Compound & Theory & Remark & Result \\
\hline
Cu on Ga's site in free-standing monolayer GaS & r2SCAN+rVV10 & not checked against measurements & formation energy when neutral (from fcc Cu and solid Ga) 1.89 eV \\
Se at the S site of a free-standing 2H-phase Janus MoSSe monolayer & HSE06 hybrid DFT & not checked against measurements & formation energy in the 0 charge state from solid Se and α-S 0.24 eV \\
vanadium on W's site in free-standing monolayer WSe2 (2H) under 4% biaxial tension & HSE06 hybrid DFT & a hybrid suits the metal reservoir poorly; not checked against measurements & E_form (neutral) relative to body-centered cubic V and W -0.45 eV \\
free-standing 2H-MoSe₂ monolayer with Re at the Mo site & rev-vdW-DF2 & not checked against measurements & formation enthalpy of the neutral defect with respect to hcp Re and bcc Mo 1.85 eV \\
N_Se defect in a free-standing 1T-SnSe₂ monolayer & rev-vdW-DF2 & a lower bound, as the guest's own compounds aren't counted; not checked against measurements & E_f (q = 0, Sn-rich, μ_N from N₂ gas) 2.29 eV; E_f (q = 0, Se-rich, μ_N from N₂ gas) 2.70 eV \\
O2 on S's site in free-standing monolayer 2H-MoS2 & r2SCAN+rVV10 & a lower bound, as the guest's own compounds aren't counted; not checked against measurements & E_f (q = 0, Mo-rich, μ_O from O₂ gas) -3.28 eV; E_f (q = 0, S-rich, μ_O from O₂ gas) -1.89 eV \\
Ru adsorbed on free-standing single-layer 2H-WS₂ & HSE06 hybrid DFT & a hybrid suits the metal reservoir poorly; not checked against measurements & ΔHf for q = 0 with hcp Ru as the reservoir 3.60 eV \\
an adatom of Se on free-standing monolayer GeSe (puckered) & rev-vdW-DF2 & not checked against measurements & ΔEf (q = 0, solid Se reference) 0.62 eV; E_f (q = 0, Ge-rich) 0.91 eV; E_f (q = 0, Se-rich) 0.62 eV \\
interstitial cobalt within the layer of free-standing single-layer 2H-MoTe₂ & HSE06 hybrid DFT & a hybrid suits the metal reservoir poorly; not checked against measurements & ΔHf for q = 0 with hcp Co as the reservoir 1.44 eV \\
substrate-free 1L 1T-HfS₂ containing an intralayer Hf interstitial & rev-vdW-DF2 & depends on the cell's size; a carrier spreads over the cell; the same atoms are lower as another defect; not checked against measurements & ΔHf for q = 0 with hcp Hf as the reservoir 1.81 eV; E_f (q = 0, Hf-rich) 1.81 eV; E_f (q = 0, S-rich) 6.53 eV \\
As_Sn defect in a free-standing 1T-SnS₂ monolayer & rev-vdW-DF2 & a lower bound, as the guest's own compounds aren't counted; not checked against measurements & formation enthalpy of the neutral defect in the Sn-rich limit, with the As chemical potential set by solid As 1.65 eV; formation enthalpy of the neutral defect in the S-rich limit, with the As chemical potential set by solid As 0.54 eV \\
Ir on Pt's site beside a vacancy of Se in free-standing monolayer 1T-PtSe2 & r2SCAN+rVV10 & depends on the cell's size; a lower bound, as the guest's own compounds aren't counted; not checked against measurements & E_form of the neutral defect, Pt-rich, Ir reference: fcc bulk 2.15 eV; E_form of the neutral defect, Se-rich, Ir reference: fcc bulk 1.62 eV \\